Sc6PtSn2 in P-62m
functional: r2SCAN meta-GGA
average Bader volume of Sc: 13.8 Å3
average Bader volume of Pt: 40.0 Å3
average Bader volume of Sn: 40.9 Å3

Ag5In3 in Cmmm
functional: r2SCAN meta-GGA
average Bader volume of Ag: 19.0 Å3
average Bader volume of In: 19.6 Å3

KCuFeS2 in I-4m2
functional: r2SCAN meta-GGA
average Bader volume of K: 20.7 Å3
average Bader volume of Cu: 13.0 Å3
average Bader volume of Fe: 12.2 Å3
average Bader volume of S: 26.6 Å3

HfPdAgIn in F-43m
functional: r2SCAN meta-GGA
average Bader volume of Hf: 14.4 Å3
average Bader volume of Pd: 20.9 Å3
average Bader volume of Ag: 19.2 Å3
average Bader volume of In: 18.2 Å3

NaIn5I6 in C2/m
functional: r2SCAN+rVV10
average Bader volume of Na: 10.5 Å3
average Bader volume of In: 32.2 Å3
average Bader volume of I: 50.4 Å3

C18H36I20N4 in P-1
functional: r2SCAN+rVV10
average Bader volume of C: 7.8 Å3
average Bader volume of H: 6.3 Å3
average Bader volume of N: 7.9 Å3
average Bader volume of I: 45.6 Å3

K3FeAs2 in Ibam
functional: r2SCAN+rVV10
average Bader volume of K: 24.3 Å3
average Bader volume of Fe: 14.6 Å3
average Bader volume of As: 45.1 Å3

CrPdPt6 in P4/mmm
functional: r2SCAN meta-GGA
average Bader volume of Cr: 9.2 Å3
average Bader volume of Pd: 13.7 Å3
average Bader volume of Pt: 16.1 Å3

Hf3RuAl3Si2 in P-62m
functional: r2SCAN meta-GGA
average Bader volume of Hf: 14.7 Å3
average Bader volume of Ru: 30.6 Å3
average Bader volume of Al: 7.7 Å3
average Bader volume of Si: 25.2 Å3

Ta5Mo2 in P-1
functional: r2SCAN meta-GGA
average Bader volume of Ta: 17.1 Å3
average Bader volume of Mo: 17.8 Å3

UNTe in P4/nmm
functional: r2SCAN meta-GGA
average Bader volume of U: 17.9 Å3
average Bader volume of N: 11.1 Å3
average Bader volume of Te: 36.7 Å3

UHBrCl in R3m
functional: r2SCAN+rVV10
average Bader volume of U: 20.1 Å3
average Bader volume of H: 7.3 Å3
average Bader volume of Br: 33.7 Å3
average Bader volume of Cl: 29.4 Å3

CrGaAl in P42/mmc
functional: r2SCAN meta-GGA
average Bader volume of Cr: 14.6 Å3
average Bader volume of Ga: 22.0 Å3
average Bader volume of Al: 14.9 Å3

InGa4Bi in P6/mmm
functional: r2SCAN meta-GGA
average Bader volume of In: 25.8 Å3
average Bader volume of Ga: 20.3 Å3
average Bader volume of Bi: 31.3 Å3

ScAl2 in Cmmm
functional: r2SCAN meta-GGA
average Bader volume of Sc: 12.0 Å3
average Bader volume of Al: 21.0 Å3

Sc3NbMn8 in P1
functional: r2SCAN meta-GGA
average Bader volume of Sc: 11.8 Å3
average Bader volume of Nb: 19.5 Å3
average Bader volume of Mn: 17.6 Å3